Computed values

We ran rev-vdW-DF2 on the band of the twist of SiH2 bonded to Ge and Si (one mode per cell) at the reacting site before the step SiH2* → SiH* + H* (bridging neighbouring atoms of two dimers in one row (Si and Ge)) on otherwise clean Si(001)-2×1 (2.4 nm² cell) (remark: not checked against measurements) and found that its absolute IR intensity A per cell (E-field perpendicular to the surface) is 0.0 km/mol. When the band of the bend of OH bonded to Si (the 3rd highest in wavenumber of 3 such; one mode per cell) at the reacting site after the step O-SiH2I* + H2O → O-SiH2(OH)* + HI (earlier: SiH2I2 binds at O-H and loses I as HI) on α-cristobalite SiO2(101) surface with 4.9 single silanol groups per nm² (1.6 nm² cell) is calculated with r2SCAN+rVV10 (remark: not checked against measurements; the product may have lower forms), the absolute IR intensity A per cell (E-field perpendicular to the surface) is 20 km/mol.